DFT results

| Compound | Symmetry | System | Theory | Remark | Result |
|---|---|---|---|---|---|
| intermetallic ZrPtGa | No. 189 | r2SCAN lattice parameters and atomic positions | LAK | - | ballistic conductance per area (across the (0001) plane) 0.528 ×10¹⁵ S/m²; ballistic conductance per area (across the (10-10) plane) 0.0602 ×10¹⁵ S/m²; ballistic conductance per area (across the (11-20) plane) 0.0596 ×10¹⁵ S/m²; ballistic conductance per area (across the (10-11) plane) 0.456 ×10¹⁵ S/m² |
| otherwise H-covered Si(110) | - | reaction PH3(g) → PH2* + H* (dissociative adsorption) at two bonded surface atoms (bare Ge and bare Ge), 1.25 nm² cell | transition-state theory on HSE06-D3(BJ)//r²SCAN+rVV10 with a ωB97M-V cluster correction | r2SCAN+rVV10 missed its lab check on barriers | log10 of the rate of crossing the barrier in s⁻¹ (from the gas at 1 Torr, per free site, 400 °C) 0.4; log10 of the rate of crossing the barrier in s⁻¹ (from the gas at 1 Torr, per free site, 600 °C) 0.9; log10 of the rate of crossing the barrier in s⁻¹ (from the gas at 1 Torr, per free site, 800 °C) 1.2; log10 of the rate of crossing the barrier in s⁻¹ (from the gas at 1 Torr, per free site, 1000 °C) 1.4; log10 of the rate constant of crossing the barrier in s⁻¹ (from the adsorbed state, 400 °C) 4.7; log10 of the rate constant of crossing the barrier in s⁻¹ (from the adsorbed state, 600 °C) 6.4 |
| amorphous In-Ga-Zn oxide (In:Ga:Zn = 2:1:1) | - | O atom (bonded to 2 In and 1 Zn at 1.84 to 2.16 Å), defect-free, quenched sample 6 | HSE06 on r²SCAN geometries | such values missed their lab check; a learned potential made the glass | quadrupole coupling C_Q of ¹⁷O 5.28 MHz |
| amorphous In-Ga-Zn-O (In:Ga:Zn = 2:1:2) | - | O atom (bonded to 2 In, 1 Ga and 1 Zn; 3.17 Å from the defect) at interstitial H (charge -1; as H on metal; nearest metals Zn at 1.6 Å, Zn at 1.7 Å, Ga at 2.8 Å, Zn at 3.3 Å and Ga at 3.3 Å) | r2SCAN | such values missed their lab check; a learned potential made the glass; usually not the lowest form at this charge | quadrupole coupling C_Q of ¹⁷O -1.82 MHz; field-gradient asymmetry η 0.33 |
| the gas-phase dissociative ionization e⁻ + HfCpH2 → HfH2⁺ + Cp + 2 e⁻ | - | - | CCSD(T)//ωB97X-D3(BJ) | not checked against measurements | thermochemical threshold energy at 0 K 11.87 eV |
| a-SiO2 slab with 4.1 surface OH per nm² | - | reaction Ru(tmm)(CO)3 → Ru(tmm)(CO)2* + CO (Ru(tmm)(CO)3 = tricarbonyl(trimethylenemethane)ruthenium) at a full inhibitor layer of pivalic acid (bound by tBuCOOH + OH* → C5H9O2* + H2O; 2.8 per nm²), 1.45 nm² surface unit cell | rev-vdW-DF2//r²SCAN+rVV10 | not checked against measurements; one patch of a glass that a learned potential made; the slab has a lower form | transition-state energy (relative to the separated reactants) 2.19 eV; activation barrier (from the adsorbed state) 2.75 eV; shift of the transition-state energy by the inhibitor (inhibited less uninhibited surface, each at its best site) 1.11 eV; reaction energy (from the separated reactants to the adsorbed products) 1.97 eV; reaction energy (from the separated reactants to the separated products) 1.85 eV |
| amorphous InGaZnO4 (cooled at 270 K/ps) | - | O atom (bonded to 2 In and 1 Ga at 1.80 to 2.19 Å), defect-free, quenched sample 5 | r²SCAN with semicore states | such values missed their lab check; a learned potential made the glass | quadrupole coupling C_Q of ¹⁷O 4.11 MHz |
| Pca2₁ Hf0.5Zr0.5O2 | - | cell and ions relaxed to zero stress, single Hf16Zr16O64 SQS cell | r²SCAN+rVV10 | - | mean Born effective charge of Hf 5.25 e; mean Born effective charge of Zr 5.33 e; mean Born effective charge of O -2.65 e |
| MoSi2(110)/O/MoSi2(110) contact (C11b leads, 28.2 O atoms/nm²) | - | sequence from the lowest layer up, close-packed atomic rows parallel to each other | r²SCAN + Landauer transport | this method missed its lab check on sharp joins of pure metals; an idealized interface; sensitive to the cell, as the crystal has few channels; tunneling, so only an order of magnitude; a lower structure may exist | specific resistance 11300 fΩ m²; mean electron reflection probability 99.9 %; Landauer conductance per area 8.863e-05 ×10¹⁵ S/m² |
| arsenic triselenide (As2Se3) | No. 12 | W substitutional on As (W_As), 4i lattice site, nearest-neighbour shell of 6 Se atoms, mean separation 2.68 Å | r²SCAN+rVV10 with HSE06 band edges | unreliable, as a larger cell changes the relaxation energy greatly; this method missed its lab check on levels | relaxation energy (electron capture at charge +3) 0.09 eV; mean phonon energy (electron capture at charge +3) 19 meV |
| amorphous hydrogenated silicon carbide (a-SiC:H) containing 42 at.% hydrogen (Si40C44H60 model) | - | one NO molecule, most stable site in a single supercell, center 2.18 Å from the nearest unperturbed host atom, shortest guest–host distance d(O–H) = 1.96 Å | r²SCAN on r²SCAN+rVV10 geometries | not checked against measurements; the glass is a bond-switching model; the search can miss sites where the gas takes an electron or reacts | solution energy (from the free gas, negative if bound) 0.25 eV |
| clean Ru(0001) surface | - | reaction Ru(EtCp)2 → C14H17Ru* + H* (by C-H scission; Ru(EtCp)2 = bis(ethylcyclopentadienyl)ruthenium) at a full inhibitor layer of benzaldehyde (bound by benzaldehyde → C7H5O* + ½ H2; 2.5 per nm²), less one molecule per cell,, 1.57 nm² surface unit cell | rev-vdW-DF2//r²SCAN+rVV10 | not checked against measurements | transition-state energy (relative to the separated reactants) -0.24 eV; activation barrier (from the adsorbed state) 0.80 eV; shift of the transition-state energy by the inhibitor (inhibited less uninhibited surface, each at its best site) 1.59 eV; reaction energy (from the separated reactants to the adsorbed products) -0.77 eV |
| amorphous Si3N4, surface groups: 4.3 NH2/nm² + 4.3 NH/nm² | - | reaction Mo(CO)6 → MoC6O6(NH2)* (in which the surface's Si-N bond parts, with what it took from the surface in brackets) at a full inhibitor layer of acetylacetone (enol) (bound by Hacac + NH2* → C5H7O2* + NH3; 3.4 per nm²), less one molecule per cell,, supercell area 1.16 nm², p_gas = 10 Pa | transition-state theory on rev-vdW-DF2//r²SCAN+rVV10 | not checked against measurements; an unconfirmed saddle; its edge-sharing tetrahedra may be unusually reactive; one patch of a glass that a learned potential made; the slab has a lower form; with estimated vibrations | log10 of the rate constant of the reaction from the adsorbed state in s⁻¹ (250 °C) -3.4 |
| polar orthorhombic hafnium oxide | No. 29 | vacancy-H pair (V_Hf–H_i), charge -3, C1 symmetry, local vibrational mode: the highest of 2, mainly a stretch of O-H | RPBE at r²SCAN's lattice | - | harmonic wavenumber 3653 cm-1 |
| H-terminated In0.25Ga0.75N(000-1) | - | reaction Mg(C5H5)2(g) + H* → MgC5H5* + C5H6(g) (exchange with a surface group; the molecule's C atom bonds to the surface group's H atom, and the rest of the molecule stays on the surface) at a surface N atom, three-quarters of the surface atoms H-terminated, A = 1.11 nm² per cell | ωB97M-V//r²SCAN+rVV10 | not checked against measurements; one random arrangement of the alloy | adsorption energy before reaction (negative if bound) -1.30 eV; reaction energy (from the separated reactants to the separated products) 0.05 eV; reaction energy (from the separated reactants to the adsorbed products, before desorption) -0.47 eV; desorption energy of the gaseous product 0.52 eV |
| decomposition of surface-bound SiCl2F2 to SiClF2* and Cl* on Ru/Si-terminated CsCl-type RuSi (110) | - | - | optB88-vdW//rev-vdW-DF2 | the same calculation in rev-vdW-DF2 missed its lab check | activation barrier from the adsorbed reactant 0.73 eV; energy of the transition state relative to the gas-phase reactant 0.30 eV |